First-principles data

## TaMoN2 (P-3m1), neutral Mo vacancy, 36-atom cell, from the pure elements
r2SCAN results
E$_f$: 0.68 eV

## rhombohedral MoS$_2$
HSE06@PBE results
computed band gap E$_g$: 1.24 eV

## ordered MoS$_{1.5}$Se$_{0.5}$ (Pm), isolated sheet, 2 layers
LDA results
energy of cleavage: 0.34 J m⁻²

## SnPtSe$_4$, isolated sheet
LDA results
direction-averaged hole mass m$_h$ (harmonic mean): 0.386 mₑ

## W$_3$GeSi$_5$ (Fmm2)
PBE results
atomic volume: 14.0 Å³ per atom

## AgNO$_2$ (Imm2), isolated sheet, 3 layers
PET-OMAD-S+D3(BJ) (machine-learned potential) results
energy of cleavage: 0.54 J m⁻²

## arsenopyrite FeAsS, Sn$_{\mathrm{As}}$ defect, 25% Sn
LDA results
computed maximum gap around the Fermi energy: 0.249 eV
computed HOMO-LUMO energy gap ΔE$_{HL}$: 0.000 eV
observed: undoped FeAsS (P21/c): band gap = 0.78 eV

## ordered Mg$_{0.5}$Zn$_{0.5}$O (Pmn2$_1$), (100) surface plane, 4.9 Å film
HSE06@PBE results
computed band gap E$_g$: 3.98 eV
observed: Mg0.5Zn0.5O (alloy): band gap = 4.5 eV (film, metastable solid solution)

## tetragonal rutile VO$_2$, (001) surface plane, 5.6 Å film
vdW-DF-cx results
density of states within about 0.2 eV of the Fermi energy: 0.472 states/eV per atom
spin polarization near E$_F$: 95.91 %
maximum local spin moment: 1.077 μ_B

## rock-salt YN, (001) surface plane, 12.1 Å film
PBE results
remark: doubtful: it includes the strain energy of another functional's geometry
E$_{surf}$: 0.95 J m⁻²

## Al$_2$O$_3$ (R3m), Si$_{\mathrm{Al}}$ defect (5-fold site), 1 in 14
PBE results
energy of substitution: 4.08 eV

## VSiC$_2$ (P3m1), Bi$_{\mathrm{V}}$ defect (site 2 of 2), 12.5% Bi
PBE results
density of states within about 0.4 eV of the Fermi energy: 0.411 states/eV per atom

## TiVC$_2$ (R$\bar{3}$m), neutral C$_{\mathrm{i}}$ defect, 28-atom cell
r2SCAN results
density of states within about 0.4 eV of the Fermi energy: 0.342 states/eV per atom

## GeSi$_2$O$_6$ (C2), Sb$_{\mathrm{Ge}}$ defect, 1 in 4
PBEsol results
a-axis lattice constant: 8.733 angstrom
b-axis length: 4.927 angstrom
c-axis lattice parameter: 5.644 angstrom
average distance from the dopant site to its 4 nearest neighbors: 1.969 angstrom
per-atom volume change ΔV/V$_0$: 3.326 %

## B-type Sc$_2$O$_3$
SevenNet-0 (machine-learned potential) results
ΔH$_f$: -3.52 eV atom⁻¹
observed: Sc2O3 (Ia-3): formation enthalpy = -1906.7 kJ/mol (298 K)

## ordered Ge$_{0.25}$Si$_{0.75}$O$_2$ (Cmmm), neutral Ge$_{\mathrm{Si}}$ defect (site 1 of 2), 24-atom cell
PBE results
computed maximum gap around the Fermi energy: 3.415 eV
computed HOMO-LUMO energy gap ΔE$_{HL}$: 3.415 eV